Calculated properties

antipolar Pbca phase of HfO2 with Ca and Ta substituted on 3.12% and 6.25% of the cation sites, respectively, stress-free, one quasi-random Hf29Ta2CaO64 cell by r²SCAN+rVV10 (remark: not checked against measurements) → shortest axis of the pseudocubic unit cell 4.991 Å, pseudocubic lattice parameter bpc, with apc ≤ bpc ≤ cpc 5.050 Å, longest pseudocubic lattice constant 5.219 Å
charge-compensated Tb-doped tetragonal HfO2 (P42/nmc) with Tb on 18.8% of cation sites and vacancies on 4.69% of O sites, stress-free, one quasi-random Hf26Tb6O61 cell by HSE06 (remark: not checked against measurements; the tetragonal cell is distorted, and is tetragonal only on average; nearer to cubic than to tetragonal) → shortest axis of the pseudocubic unit cell 5.137 Å, pseudocubic lattice parameter bpc, with apc ≤ bpc ≤ cpc 5.143 Å, longest pseudocubic lattice constant 5.149 Å
La-doped antipolar orthorhombic Pbca ZrO2 with 12.5% La on the cation sites and 3.12% charge-compensating O vacancies on the O sites, clamped to the polar phase's (111) plane at 0% biaxial strain, in its own lowest orientation, one quasi-random Zr28La4O62 cell by r²SCAN+rVV10 (remark: not checked against measurements) → shortest axis of the pseudocubic unit cell 5.140 Å, pseudocubic lattice parameter bpc, with apc ≤ bpc ≤ cpc 5.181 Å, longest pseudocubic lattice constant 5.263 Å
antipolar orthorhombic Hf0.5Zr0.5O2 (Pbca) with 3.12% of the cations replaced by La and 1.56% of the anions by H, stress-free, one quasi-random Zr16Hf15LaO63H cell by r2SCAN (remark: not checked against measurements) → shortest axis of the pseudocubic unit cell 5.045 Å, pseudocubic lattice parameter bpc, with apc ≤ bpc ≤ cpc 5.100 Å, longest pseudocubic lattice constant 5.260 Å
antipolar orthorhombic (Pbca) Hf0.5Zr0.5O2 with uncompensated vacancies on 3.12% of the O sites, clamped to the polar phase's (111) plane at +2% biaxial strain, in its own lowest orientation, one quasi-random Hf16Zr16O62 cell by r²SCAN+rVV10 (remark: not checked against measurements) → shortest axis of the pseudocubic unit cell 5.071 Å, pseudocubic lattice parameter bpc, with apc ≤ bpc ≤ cpc 5.084 Å, longest pseudocubic lattice constant 5.284 Å
polar orthorhombic HfO2 (space group 29) with cation-site La at 6.25% and compensating O vacancies on 1.56% of the O sublattice, clamped to the polar phase's (111) plane at -3% biaxial strain, in its own lowest orientation, one quasi-random Hf30La2O63 cell by PBEsol (remark: not checked against measurements) → shortest axis of the pseudocubic unit cell 5.017 Å, pseudocubic lattice parameter bpc, with apc ≤ bpc ≤ cpc 5.059 Å, longest pseudocubic lattice constant 5.196 Å
Al,H-codoped t-ZrO2 (P42/nmc) with 3.12% Al on the cation sublattice and 1.56% H on the anion sublattice, stress-free, one quasi-random Zr31AlO63H cell by PBEsol (remark: not checked against measurements) → shortest axis of the pseudocubic unit cell 5.058 Å, pseudocubic lattice parameter bpc, with apc ≤ bpc ≤ cpc 5.058 Å, longest pseudocubic lattice constant 5.167 Å
Sc-doped antipolar orthorhombic Pbca Hf0.5Zr0.5O2 with 12.5% Sc on the cation sites and 3.12% charge-compensating O vacancies on the O sites, clamped to the polar phase's (001) plane at +2% biaxial strain, in its own lowest orientation, one quasi-random Hf14Zr14Sc4O62 cell by r²SCAN+rVV10 (remark: not checked against measurements) → shortest axis of the pseudocubic unit cell 4.957 Å, pseudocubic lattice parameter bpc, with apc ≤ bpc ≤ cpc 5.145 Å, longest pseudocubic lattice constant 5.320 Å
m-HfO2 (space group P21/c) with substitutional Al at 6.25% and Gd at 6.25% of cation sites plus charge-compensating vacancies at 3.12% of O sites, stress-free, one quasi-random Hf28Al2Gd2O62 cell by HSE06 (remark: not checked against measurements) → shortest axis of the pseudocubic unit cell 5.126 Å, pseudocubic lattice parameter bpc, with apc ≤ bpc ≤ cpc 5.167 Å, longest pseudocubic lattice constant 5.342 Å
polar orthorhombic HfO2 (space group 29) with cation-site Lu at 6.25% and compensating O vacancies on 1.56% of the O sublattice, clamped to the polar phase's (001) plane at -2% biaxial strain, in its own lowest orientation, one quasi-random Hf30Lu2O63 cell by r²SCAN+rVV10 (remark: not checked against measurements) → shortest axis of the pseudocubic unit cell 4.929 Å, pseudocubic lattice parameter bpc, with apc ≤ bpc ≤ cpc 5.134 Å, longest pseudocubic lattice constant 5.260 Å
tetragonal (P42/nmc) Hf0.25Zr0.75O2 with Sc on 12.5% of the cation sites and compensating vacancies on 3.12% of the O sites, stress-free, one quasi-random Zr21Hf7Sc4O62 cell by r²SCAN+rVV10 (remark: not checked against measurements) → shortest axis of the pseudocubic unit cell 5.066 Å, pseudocubic lattice parameter bpc, with apc ≤ bpc ≤ cpc 5.069 Å, longest pseudocubic lattice constant 5.134 Å
antipolar orthorhombic (Pbca) Hf0.5Zr0.5O2 with Gd on 12.5% of the cation sites and compensating vacancies on 3.12% of the O sites, clamped to the polar phase's (001) plane at +2% biaxial strain, in its own lowest orientation, one quasi-random Hf14Zr14Gd4O62 cell by r2SCAN (remark: not checked against measurements) → shortest axis of the pseudocubic unit cell 5.021 Å, pseudocubic lattice parameter bpc, with apc ≤ bpc ≤ cpc 5.200 Å, longest pseudocubic lattice constant 5.391 Å
tetragonal (P42/nmc) HfO2 co-doped with 6.25 at.% Sr and 12.5 at.% Nb (cation basis), stress-free, one quasi-random Hf26Nb4Sr2O64 cell by LDA (remark: not checked against measurements; the tetragonal cell is distorted, and is tetragonal only on average) → shortest axis of the pseudocubic unit cell 5.027 Å, pseudocubic lattice parameter bpc, with apc ≤ bpc ≤ cpc 5.048 Å, longest pseudocubic lattice constant 5.200 Å
m-phase Hf0.5Zr0.5O2 (P21/c) containing magnesium at 3.12% and tantalum at 6.25% of all cations, stress-free, one quasi-random Zr15Hf14Ta2MgO64 cell by LDA (remark: not checked against measurements) → shortest axis of the pseudocubic unit cell 5.053 Å, pseudocubic lattice parameter bpc, with apc ≤ bpc ≤ cpc 5.148 Å, longest pseudocubic lattice constant 5.219 Å
Sr/Ta co-doped orthorhombic Pbcn HfO2 with 6.25% Sr and 12.5% Ta on the cation sites, stress-free, one quasi-random Hf26Ta4Sr2O64 cell by PBEsol (remark: not checked against measurements) → shortest axis of the pseudocubic unit cell 4.941 Å, pseudocubic lattice parameter bpc, with apc ≤ bpc ≤ cpc 5.194 Å, longest pseudocubic lattice constant 5.650 Å
polar orthorhombic (Pca21) ZrO2, clamped to the polar phase's (101) plane at -2% biaxial strain, in its own lowest orientation by PBEsol (remark: not checked against measurements) → shortest axis of the pseudocubic unit cell 4.950 Å, pseudocubic lattice parameter bpc, with apc ≤ bpc ≤ cpc 5.064 Å, longest pseudocubic lattice constant 5.257 Å